DFT results

When an O atom (bonded to 4 In; 3.15 Å from the defect) at an O vacancy (charge +2; the missing O was bonded to 3 In; nearest metals In at 2.1 Å, In at 2.1 Å, In at 2.7 Å, Zn at 3.0 Å and In at 3.8 Å) in amorphous In-Zn mixed oxide with a molar In-to-Zn ratio of 5:1 is calculated with LAK on r2SCAN geometries (remark: such values missed their lab check; a learned potential made the glass), the C_Q(¹⁷O) is 3.19 MHz.